First-principles data

At the r2SCAN+rVV10 level, a C atom (in C6H18N3O3Zr; bonded to 2 H, N and O) of the adsorbed product of the step O-Zr(NMe2)3* + O3 → O-Zr(NMe2)2(NMeCH2-OOOH)* (earlier: Zr(NMe2)4 binds at O-H and loses NMe2 as HNMe2) on α-cristobalite SiO2(101) surface with 4.9 single silanol groups per nm² (surface coverage 0.61 nm⁻²) (remark: the product may have lower forms) shows a bond length C-H of 1.10 Å, a bond length C-N of 1.40 Å, a bond length C-O of 1.49 Å and a height above the adsorbate-free surface's top heavy atom of 2.9 Å.
At the HSE06 ΔSCF on r2SCAN+rVV10 geometries level, a C atom (bonded to 3 H and C; C-C 1.49 Å) of intact adsorbed acetylacetone (enol) on hydrogen-free diamond(100) (2×1) symmetric-dimer surface (surface coverage 0.99 nm⁻²) (remark: at best metastable, as a reacted form is lower) shows a core-level C 1s binding energy (from the vacuum level of the adsorbate-free surface, calibrated to one measured line) of 290.37 eV and a core-level C 1s binding-energy shift (relative to the substrate's own line) of -0.63 eV.
At the r2SCAN meta-GGA level, an In atom (bonded to 6 O; 3.94 Å from the defect) at interstitial H (charge -1; as a hydroxyl; nearest metals In at 2.5 Å, In at 2.5 Å, In at 2.6 Å, In at 2.8 Å and Ga at 3.0 Å) in amorphous In-Ga-O with In:Ga = 1:1 (remark: not checked against measurements; a learned potential made the glass; metals trap two of the electrons, and in HSE06 such forms are almost never as stable as charge +1; includes a lasting rearrangement of the glass; without the cell's charged background, about 0.2 eV higher per unit of positive charge; with the core hole its sign may differ) shows an initial-state In 1s binding-energy shift (relative to its element's mean in the defect-free film) of -0.27 eV and an initial-state In 1s binding-energy shift (relative to the same atom without the defect) of -0.05 eV.
At the r2SCAN with HSE06 band edges level, Zr on the Nb site in rhombohedral lithium niobate (R3c, No. 161) (remark: a further charge may be stable; this method missed its lab check) shows a highest stable charge of 1 e.
At the GGA-PBEsol level, randomly placed Ta atoms on Al sites in RuAl (Pm-3m) (11.8 per 100 lattice sites, or 24% of the Al sites) shows a root-mean-square displacement of the atoms from their lattice sites of 0.04 Å and a largest principal strain against the perfect crystal at equal volume (in any cell, uncertain by up to 2 points) of 0.1 %.
At the rev-vdW-DF2 level, the RhCl(CO)2* + H* → Rh(CO)2* + HCl* step on the (100) surface of Rh (remark: this method missed its lab check; close to its periodic image, so may depend on the cell's size; the path's real top is probably higher; only an estimate, as no saddle converged; a reactant or product has no intact minimum) shows an activation barrier from the separately adsorbed reactants of 1.52 eV.
According to rev-vdW-DF2, an ordered monolayer of the carboxylic acid C11H5F17O2 (R-COOH → RCOO* + H*, R = 1H,1H,2H,2H-perfluorodecyl, H* on a surface anion) on bare (1-102)-oriented α-Al2O3 substrate (surface density 2.05 molecules per nm², 1 in each cell) has a number of gauche bonds in the tails of 1 per cell, a mean number of bonds to the surface of 2 per molecule and a mean bond length from the molecule's O to the surface's Al of 1.92 Å.
According to DD-PBE0 on HSE06 geometries, Sr on the Hf site adjacent to S on the O site in monoclinic hafnia (P2_1/c, No. 14) (charge +1, spin 1/2, on the O site with 3 Hf at a mean 2.08 Å, about C1 symmetry, nucleus: S with 2 O at 1.66 to 2.03 Å, 3 Hf at 2.49 to 3.31 Å and 1 Sr at 2.74 Å, part of the defect and with the most spin) (remark: this charge is never the stable one; the isotropic part lacks core polarization) has an isotropic ³³S hyperfine coupling a of 204 MHz and an axial ³³S hyperfine coupling b (A∥ = a + 2b) of 51.3 MHz.
According to LAK on r2SCAN geometries, an O atom (bonded to 1 Ga and 2 Zn; 3.09 Å from the defect) at interstitial H (charge -1; as H on metal; nearest metals Zn at 1.6 Å, Zn at 1.7 Å, Ga at 3.0 Å, Ga at 3.1 Å and Zn at 3.6 Å) in amorphous In-Ga-Zn oxide (In:Ga:Zn = 1:1:4) (remark: such values missed their lab check; a learned potential made the glass; usually not the lowest form at this charge) has a quadrupole coupling C_Q of ¹⁷O of 4.13 MHz.
According to PW6B95-D3(BJ)//ωB97X-D3(BJ), the reactant complex (RC) of the protolysis Ga(C2H5)F2(g) + HF(g) → GaF3(g) + C2H6(g) (total electron spin 0) (remark: not checked against measurements) has an enthalpy at 298 K relative to the separated reactants of -44.3 kJ/mol.
At the r2SCAN meta-GGA level, a Zn atom (neighbours O at 1.88, 2.03 and 2.20 Å; H at 1.56 Å; nearest metal Zn at 2.59 Å; 1.56 Å from the defect) at an O vacancy holding one H (charge -1; as H on metal; the missing O was bonded to 1 In and 3 Zn; nearest metals Zn at 1.6 Å, Zn at 1.9 Å, In at 2.1 Å, Zn at 2.5 Å and Zn at 3.1 Å) in amorphous In-Zn-O with In:Zn = 1:5 (remark: not checked against measurements; a learned potential made the glass; it may ionize in a larger cell; metals trap two of the electrons, and in HSE06 such forms are almost never as stable as charge +1; without the cell's charged background, about 0.2 eV higher per unit of positive charge; with the core hole its sign may differ) shows an initial-state Zn 1s binding-energy shift (relative to its element's mean in the defect-free film) of 0.71 eV and an initial-state Zn 1s binding-energy shift (relative to the same atom without the defect) of 0.16 eV.
According to RPBE//rev-vdW-DF2, the reaction CCHCHCHC* → CHCHCHC* + C* on Ru/Si-terminated CsCl-type RuSi(110) precovered with 14.4 Si per nm² (in-plane cell area 0.97 nm²) (remark: the surface itself rearranges; the barrier may be too high, as the path starts above the reactants' lowest state; the layer rearranges into a higher form than its reference, and a lower one may exist) has an activation barrier from the adsorbed reactant of 1.82 eV and a reverse activation barrier from the separately adsorbed products of 1.15 eV.